orthorhombic R-13 in Cmc21, at 4 GPa | rVV10 | lowest Γ-point phonon frequency excluding acoustic modes (imaginary reported as negative) 57.31 cm⁻¹
monoclinic In5AlAs6 in Pm | vdW-DF (remark: doubtful: it includes the strain energy of another functional's geometry) | formation energy per atom -0.26 eV per atom
rhombohedral InRhF6 in R-3 | DFT-LDA (remark: without LO-TO splitting) | highest-frequency Γ mode without LO–TO splitting 583 cm⁻¹
orthorhombic LuGe3 in Cmcm | DFT (PBEsol) | θD from the mean sound velocity 325.2 K